Simulation summary

[r²SCAN] Ti2TcRu [Fm-3m]: states at the Fermi level = 0.66 per eV per atom
[r²SCAN] Sc4NbZn5 [P4/mmm]: states at the Fermi level = 0.66 per eV per atom
[r²SCAN] YPd8P2 [C2/m]: states at the Fermi level = 0.40 per eV per atom
[r²SCAN] TiCuZn2 [F-43m]: states at the Fermi level = 0.44 per eV per atom
[r2SCAN+rVV10] InSnSe2 [I4mm]: states at the Fermi level = 0.29 per eV per atom
[r²SCAN] NiAl12 [Im-3]: states at the Fermi level = 0.43 per eV per atom
[r²SCAN] MgIrGa4 [Pmma]: states at the Fermi level = 0.17 per eV per atom
[r²SCAN] La3Ag4Zn2 [C2/m]: states at the Fermi level = 0.70 per eV per atom
[r²SCAN] Y2NiAu [Amm2]: states at the Fermi level = 0.59 per eV per atom
[r²SCAN] Ca2LaIn9 [P4/mmm]: states at the Fermi level = 0.46 per eV per atom
[r²SCAN] Fe4Co [R-3m]: states at the Fermi level = 0.37 per eV per atom
[r²SCAN] Nb4SnC2Bi [P-6m2]: states at the Fermi level = 0.47 per eV per atom
[r²SCAN] BaIr5Si3 [Cmcm]: states at the Fermi level = 0.59 per eV per atom
[r²SCAN] HfZrNb4 [F-43m]: states at the Fermi level = 1.82 per eV per atom
[r²SCAN] VRh4Zn2Sn [P4/mmm]: states at the Fermi level = 0.27 per eV per atom
[r²SCAN] Y3TiAl8 [R3m]: states at the Fermi level = 0.41 per eV per atom
[r²SCAN] Gd2Bi2O7 [Fd-3m]: states at the Fermi level = 0.49 per eV per atom
[r²SCAN] Ba2InTeO6 [Fm-3m]: states at the Fermi level = 0.10 per eV per atom
[r²SCAN] BaPtGeSi2 [I4mm]: states at the Fermi level = 0.32 per eV per atom
[r²SCAN] Zr8Rh3Ag [P4/mmm]: states at the Fermi level = 0.65 per eV per atom
[r²SCAN] CaCo2C2 [I4/mmm]: states at the Fermi level = 0.22 per eV per atom
[r2SCAN+rVV10] KPdNpSe3 [Cmcm]: states at the Fermi level = 0.42 per eV per atom
[r²SCAN] CeAg2In Heusler compound: states at the Fermi level = 0.43 per eV per atom
[r2SCAN+rVV10] BaAgS2 [P4/mmm]: states at the Fermi level = 0.26 per eV per atom
[r²SCAN] TiFePtAl [F-43m]: states at the Fermi level = 0.31 per eV per atom
[r²SCAN] Sc3Pd2Ag [P4/mmm]: states at the Fermi level = 0.67 per eV per atom
[r²SCAN] Ca3AgSn3 [C2/m]: states at the Fermi level = 0.24 per eV per atom
[r²SCAN] Hf4C2Bi [R-3m]: states at the Fermi level = 0.50 per eV per atom
[r²SCAN] Ca3Ge2Si2 [Immm]: states at the Fermi level = 0.47 per eV per atom
[r²SCAN] Ca5Pd2Pt [I4/mcm]: states at the Fermi level = 0.54 per eV per atom
[r²SCAN] Mg16HfAl12 [R3m]: states at the Fermi level = 0.37 per eV per atom
[r²SCAN] Sc6Mg5Sn [Cmmm]: states at the Fermi level = 0.73 per eV per atom